DFT results

rhombohedral BaPt₃ (space group R3̄m, No. 166) by DFT (PBEsol) -> shear modulus (Hill average) 35.47 GPa, Young's modulus (Hill average) 93.76 GPa, elastic constant C11 281.1 GPa, elastic constant C12 82.87 GPa, elastic constant C13 4.30 GPa, elastic constant C33 130.2 GPa
monoclinic Ta₂NbOs₃Rh₆ (space group C2/m, No. 12) by PET-OMAD-S (machine-learned potential) -> shear modulus (Hill average) 161.0 GPa, Young's modulus (Hill average) 405.5 GPa, highest zone-centre vibration of the computed cell 226.8 cm⁻¹, energy of mixing from TaOsRh2 and NbOsRh2 in the P4/mmm structure 0.234 meV/atom, Poisson's ratio (Hill average) 0.260, longitudinal speed of sound in a polycrystal 5.591 km/s
monoclinic ordered Ba₂Zn₀.₂₅Cd₀.₇₅ (space group C2/m, No. 12) by PET-MAD-S 1.6 (machine-learned potential) -> shear modulus (Hill average) 9.28 GPa, Young's modulus (Hill average) 22.94 GPa, highest zone-centre vibration of the computed cell 94.04 cm⁻¹, energy of mixing from Ba2Zn and Ba2Cd in the I4/mmm structure 4.218 meV/atom, Poisson's ratio (Hill average) 0.236, longitudinal speed of sound in a polycrystal 2.428 km/s
tetragonal SrAcInO₄ (space group I4mm, No. 107) by SevenNet-0+D3(BJ) (machine-learned potential) -> shear modulus (Hill average) 55.81 GPa, Young's modulus (Hill average) 145.7 GPa, elastic constant C11 213.5 GPa, elastic constant C12 61.52 GPa, elastic constant C13 87.47 GPa, elastic constant C33 228.6 GPa
cubic Ti₆PdCu (space group Pm3̄, No. 200) by PET-OMAD-S (machine-learned potential) -> shear modulus (Hill average) 54.76 GPa, Young's modulus (Hill average) 143.0 GPa, elastic constant C11 199.2 GPa, elastic constant C12 84.34 GPa, elastic constant C44 53.04 GPa, Poisson's ratio (Hill average) 0.306
hexagonal HfZrCS (space group P6̄m2, No. 187) by PET-OMAD-S (machine-learned potential) -> shear modulus (Hill average) 111.7 GPa, Young's modulus (Hill average) 273.5 GPa, elastic constant C11 283.6 GPa, elastic constant C12 93.25 GPa, elastic constant C13 105.4 GPa, elastic constant C33 315.6 GPa
cubic ordered PdAl₀.₂₅Ga₀.₇₅ (space group Im3̄m, No. 229) by MACE-MPA-0 (machine-learned potential) -> shear modulus (Hill average) 17.75 GPa, Young's modulus (Hill average) 50.99 GPa, highest zone-centre vibration of the computed cell 220.8 cm⁻¹, energy of mixing from PdAl and PdGa in the Pm-3m structure 3.884 meV/atom, Poisson's ratio (Hill average) 0.436, longitudinal speed of sound in a polycrystal 4.109 km/s
NiSi2 (space group Fm-3m) by PET-OMAD-S (machine-learned potential) -> shear modulus (Hill average) 49.39 GPa, Young's modulus (Hill average) 134.0 GPa, elastic constant C11 215.9 GPa, elastic constant C12 125.4 GPa, elastic constant C44 52.35 GPa, Poisson's ratio (Hill average) 0.356
orthorhombic ordered Cd₀.₅Zn₀.₅S₀.₇₅Se₀.₂₅ (space group Pmm2, No. 25) by PET-MAD-S 1.6 (machine-learned potential) -> shear modulus (Hill average) 22.73 GPa, Young's modulus (Hill average) 60.92 GPa, Poisson's ratio (Hill average) 0.340, longitudinal speed of sound in a polycrystal 4.434 km/s, transverse speed of sound in a polycrystal 2.183 km/s, elastic Debye temperature 256.2 K
cubic SnCuGe (space group F4̄3m, No. 216) by AM05 -> shear modulus (Hill average) 7.85 GPa, Young's modulus (Hill average) 22.84 GPa, elastic constant C11 119.2 GPa, elastic constant C12 64.71 GPa, elastic constant C44 2.21 GPa, Poisson's ratio (Hill average) 0.454
cubic HfZr₃N (space group Pm3̄m, No. 221) by PET-OMAD-S (machine-learned potential) -> shear modulus (Hill average) 54.32 GPa, Young's modulus (Hill average) 143.4 GPa, elastic constant C11 186.8 GPa, elastic constant C12 105.9 GPa, elastic constant C44 66.16 GPa, Poisson's ratio (Hill average) 0.320
trigonal Zn₆SSeTe₄ (space group P3m1, No. 156) by PET-MAD-S 1.6 (machine-learned potential) -> shear modulus (Hill average) 26.31 GPa, Young's modulus (Hill average) 67.63 GPa, elastic constant C11 88.62 GPa, elastic constant C12 37.19 GPa, elastic constant C13 28.92 GPa, elastic constant C33 105.7 GPa
trigonal CaNi₂InZn₂ (space group P3̄m1, No. 164) by MACE-MPA-0 (machine-learned potential) -> shear modulus (Hill average) 31.88 GPa, Young's modulus (Hill average) 82.21 GPa, elastic constant C11 140.2 GPa, elastic constant C12 57.06 GPa, elastic constant C13 35.72 GPa, elastic constant C33 79.55 GPa
tetragonal HfRu₄Zn₂Ge (space group P4/mmm, No. 123) by PET-OMat-S (machine-learned potential) -> shear modulus (Hill average) 85.38 GPa, Young's modulus (Hill average) 223.1 GPa, elastic constant C11 310.2 GPa, elastic constant C12 111.9 GPa, elastic constant C13 149.2 GPa, elastic constant C33 286.5 GPa
tetragonal BaIrNiAs₂ (space group I4̄m2, No. 119) by SevenNet-0 (machine-learned potential) -> shear modulus (Hill average) 18.01 GPa, Young's modulus (Hill average) 49.36 GPa, elastic constant C11 111.6 GPa, elastic constant C12 45.81 GPa, elastic constant C13 50.80 GPa, elastic constant C33 68.16 GPa
monoclinic Mg₄NbBiN₆ (space group Cm, No. 8) by DFT (PBEsol) -> shear modulus (Hill average) 50.49 GPa, Young's modulus (Hill average) 132.4 GPa, Poisson's ratio (Hill average) 0.311, longitudinal speed of sound in a polycrystal 6.157 km/s, transverse speed of sound in a polycrystal 3.227 km/s